According to r²SCAN, Bi2Te2O7 (space group C2/m) has a shear modulus of 21 GPa and a Young's modulus of 52 GPa.
At the r²SCAN level, Ca7Au3 (space group Pbca) shows a shear modulus of 11 GPa and a Young's modulus of 29 GPa.
According to r²SCAN, Hf2Zn3Al (space group Pmm2) has a shear modulus of 88 GPa and a Young's modulus of 214 GPa.
According to r²SCAN+D4, Sb2AsSe (space group Cm) has a shear modulus of 14 GPa and a Young's modulus of 39 GPa.
According to r²SCAN, Pd6Au5As (space group P4mm) has a shear modulus of 23 GPa and a Young's modulus of 67 GPa.
According to r²SCAN, W4Mo5 (space group I4/mmm) has a shear modulus of 142 GPa and a Young's modulus of 368 GPa.
According to r²SCAN, Sm2CuGe2O8 (space group Cm) has a shear modulus of 43 GPa and a Young's modulus of 113 GPa.
According to r²SCAN, TaNiB (space group Cmcm) has a shear modulus of 165 GPa and a Young's modulus of 411 GPa.
At the r²SCAN level, AgGeSiP3 (space group Cm) shows a shear modulus of 42 GPa and a Young's modulus of 107 GPa.
At the r²SCAN level, Zr4O (space group R-3) shows a shear modulus of 60 GPa and a Young's modulus of 156 GPa.
At the r²SCAN level, CaNi2Si (space group P63/mmc) shows a shear modulus of 43 GPa and a Young's modulus of 112 GPa.
According to r²SCAN, tetragonal YSi2 has a shear modulus of 19 GPa and a Young's modulus of 52 GPa.
At the r²SCAN level, ZrFe6Al6 (space group Immm) shows a shear modulus of 97 GPa and a Young's modulus of 231 GPa.
According to r²SCAN, NiRh8 (space group I4/mmm) has a shear modulus of 146 GPa and a Young's modulus of 372 GPa.
According to r²SCAN, HfNbC (space group Imma) has a shear modulus of 81 GPa and a Young's modulus of 211 GPa.
According to r²SCAN, CaLuIr4 (space group F-43m) has a shear modulus of 80 GPa and a Young's modulus of 213 GPa.
At the r²SCAN level, LaMg6Sn2 (space group P4/mmm) shows a shear modulus of 25 GPa and a Young's modulus of 65 GPa.
At the r²SCAN level, Gd2Ru3Al (space group P63/mmc) shows a shear modulus of 40 GPa and a Young's modulus of 110 GPa.
According to PBEsol, Zr3C (space group R-3m) has a shear modulus of 38 GPa and a Young's modulus of 103 GPa.
According to r²SCAN, Pt11CuGe24 (space group P2/m) has a shear modulus of 59 GPa and a Young's modulus of 154 GPa.
According to r²SCAN+D4, Bi2SiO5 (space group Cmc21) has a shear modulus of 53 GPa and a Young's modulus of 131 GPa.
At the r²SCAN level, Hf3Ge (space group Pm-3m) shows a shear modulus of 57 GPa and a Young's modulus of 149 GPa.
According to r²SCAN, Au2BiSb3 (space group R-3) has a shear modulus of 27 GPa and a Young's modulus of 72 GPa.
According to r²SCAN, Ca7PbHf12O32 (space group Cm) has a shear modulus of 52 GPa and a Young's modulus of 137 GPa.
At the r²SCAN level, Zr5Sn3Si (space group P63/mcm) shows a shear modulus of 80 GPa and a Young's modulus of 195 GPa.
According to r²SCAN+rVV10, CuIn24As7Se48 (space group P1) has a shear modulus of 9 GPa and a Young's modulus of 26 GPa.
At the r²SCAN level, Y4Pt3 (space group I-43d) shows a shear modulus of 13 GPa and a Young's modulus of 38 GPa.
According to r²SCAN+rVV10, Cs3Hg6Bi (space group R3m) has a shear modulus of 7 GPa and a Young's modulus of 18 GPa.
According to r²SCAN, Ta2Se (space group C2/m) has a shear modulus of 69 GPa and a Young's modulus of 179 GPa.
At the r²SCAN+U level, Sr16CdCo7Te8O48 (space group P-1) shows a shear modulus of 59 GPa and a Young's modulus of 154 GPa.
At the r²SCAN level, ErTa3O9 (space group P21/m) shows a shear modulus of 94 GPa and a Young's modulus of 234 GPa.
At the r²SCAN level, Sr3LaO4 (space group C2/m) shows a shear modulus of 60 GPa and a Young's modulus of 150 GPa.